RbNaZnS2(100) surface (space group C2/c), 10.1 Å film by DFT (r2SCAN) → surface energy σ 0.56 J m⁻²
Zr2TiGeO8 (space group C2/m), neutral O vacancy (next to 1 Ge and 2 Zr), 36-atom cell, from the pure elements by DFT (PBEsol) → defect formation energy 4.11 eV
YCoGe2 (space group Cmcm), (100) surface, 4.1 Å film by DFT (PBEsol) → density of states within about 0.2 eV of the Fermi energy 0.679 states/eV per atom
Pb3Zn2S5(010) surface (space group C2/m), 8.2 Å film by DFT (PBEsol) → ionization potential 5.01 eV
stannite Cu2CdGeSe4 (space group I-42m), Mg substituting for Cu, 1 in 8 by DFT (PBEsol) → ΔE_sub -1.17 eV
BaZn2Bi2 (space group I4/mmm), neutral V_{Bi} defect, 25-atom cell, from the pure elements by hybrid DFT (HSE06) (remark: doubtful: it includes the strain energy of another functional's geometry) → defect formation energy 1.06 eV
KMgTlSiTe4 (space group I222), Ag substituting for Mg, 1 in 4 by DFT (PBEsol) → ΔE_sub 2.20 eV
Ba2LaAg6, (10-10) film, about 7 Å thick ({11-20} on the underlying hexagonal axes), with Hg for the outermost Ag by HISS (remark: doubtful) → density of states within about 0.2 eV of the Fermi energy 0.655 states/eV per atom
V2MoMn(110) surface (space group F-43m), 8.3 Å film by WC (remark: doubtful: it includes the strain energy of another functional's geometry) → surface energy σ 3.24 J m⁻²
YScN2 (space group C2), neutral V_{N} defect (site 1 of 3), 36-atom cell, from the pure elements by PET-OMat-S+D3(BJ) (machine-learned potential) → defect formation energy 3.68 eV
K3Ag2F7 (space group Ccce), Au_{Ag} defect, 1 in 4 by MS-PBEl (remark: doubtful: it includes the strain energy of another functional's geometry) → ΔE_sub 0.90 eV
YZnNiGe2 (space group I-4m2), La_{Y} defect, 1 in 5 by MACE-MPA-0 (machine-learned potential) → ΔE_sub -0.18 eV
Cs2AgIrCl6 (space group Fm-3m), (110) surface, 14.2 Å film by DFT (PBEsol) → surface energy σ 0.26 J m⁻²
Pt8Ni (space group I4/mmm) by PET-OMat-S (machine-learned potential) → C44 75.90 GPa, Poisson's ratio from the Hill-averaged bulk and shear moduli 0.391, longitudinal sound speed in the polycrystalline material 3.891 km/s, transverse wave speed cT in a polycrystalline solid 1.647 km/s, ΘD (elastic) 224.1 K
VPt6Pd (space group P4/mmm), neutral v_{Pt} defect (next to 8 Pt and 4 V), 32-atom cell by hybrid DFT (HSE06) → density of states within about 0.4 eV of the Fermi energy 0.653 states/eV per atom
HfPtAl (space group P-62c), Pd_{Pt} defect (9-fold site), 1 in 12 by OFR2 (remark: doubtful: it includes the strain energy of another functional's geometry) → ΔE_sub 0.83 eV
TiCr2 (space group Fd-3m), Sb substituting for Ti, 1 in 8 by mBEEF → ΔE_sub 0.13 eV
SrSn5 (space group Immm), (010) surface, 10.4 Å film by DFT (LDA) (remark: doubtful: the k-mesh, or the interpolation on it, may be too coarse) → work function 3.99 eV
LaCuIn2(100) surface (space group Cmcm), 9.0 Å film by DFT (r2SCAN) → density of states within about 0.2 eV of the Fermi energy 0.524 states/eV per atom
C11b Cr2Al, Ti_{Cr} defect, 1 in 18 by DFT (LDA) (remark: doubtful: it includes the strain energy of another functional's geometry) → ΔE_sub 0.16 eV
Sn2SSe2Te(110) surface (space group Imm2), 5.4 Å film by DFT (r2SCAN) → ionization potential 4.76 eV
V4N3 (space group I4/mmm), (100) surface, 8.1 Å film by DFT (PBEsol) → work function 3.60 eV
CaSc2Pd2 (space group P4/mbm) by PET-MAD-S 1.6 (machine-learned potential) → shear modulus (VRH average) 18.94 GPa, Young's modulus (Voigt–Reuss–Hill average) 51.85 GPa, C11 89.54 GPa, C12 63.37 GPa, C13 51.71 GPa, C33 83.93 GPa
Hf2ZrIrN (space group Cmcm), (110) surface, 6.2 Å film by hybrid DFT (HSE06) → work function 2.94 eV